- HgZnS2 (space group P3m1): GGA-PBE lowest zone-center optical phonon frequency (negative if imaginary) 40.06 cm⁻¹